DFT results

| crystal | symmetry | system | functional | result | measured |
|---|---|---|---|---|---|
| Cd₄STe₃ | P4̄3m | - | LDA | calculated VBM–CBM gap 0.50 eV | - |
| Pb₂Hg₃SnS₆ | P3m1 | - | HSE | atomic volume 23.2 Å³/atom | - |
| Co₅Ge₃ | Cmmm | biaxially strained by -1.2% in the (010) plane | GGA-PBEsol | electronic density of states near the Fermi level (within about 0.2 eV) 0.637 states/eV per atom; electron spin polarization in an energy window around E_F -0.16 %; maximum local spin moment 0.357 Bohr magnetons; ΔE vs. the undeformed cell 4.286 meV per atom; ⟨σ_∥⟩ (tension positive) -4.947 GPa | - |
| MnFeZn4 | Immm | - | r²SCAN | electronic density of states near the Fermi level (within about 0.2 eV) 0.351 states/eV per atom; electron spin polarization in an energy window around E_F -38.65 %; maximum local spin moment 3.818 Bohr magnetons | - |
| AuNiO₂ | C2/c | - | r²SCAN | net magnetization 0.34 Bohr magnetons per atom | - |
| CdPd₂Zn | Fm3̄m | - | MACE-MPA-0 (machine-learned potential) | elastic tensor component C11 110.4 GPa; elastic tensor component C12 113.3 GPa; elastic tensor component C44 49.95 GPa | - |
| Rb₃Cl₂Br | P3̄m1 | - | GW (G₀W₀@PBE) | calculated minimum vertical band gap 7.228 eV | - |
| NbRu₅CoAl₅ | I4̄m2 | under an applied pressure of 3 GPa | r2SCAN+rVV10 | electronic density of states near the Fermi level (within about 0.4 eV) 0.517 states/eV per atom | - |
| lanthanum iron oxide | P4mm | - | MGGAC | maximum local spin moment 4.018 Bohr magnetons | LaFeO3 (Pnma): ordered moment 4.6 μB (for Fe) |
| normal spinel magnesium aluminium oxide | - | biaxially strained by -1% in the (110) plane | TASK | reciprocal of the direction-averaged inverse hole effective mass 2.142 m_0 | - |
| MoIr₂ | P6/mmm | - | GGA-PBEsol | formation energy per atom -0.09 eV/atom | - |
| Sr₄Sc₂C | I4₁/amd | under an applied pressure of 4.5 GPa | PET-MAD-S 1.6 (machine-learned potential) | atomic volume 30.2 Å³/atom | - |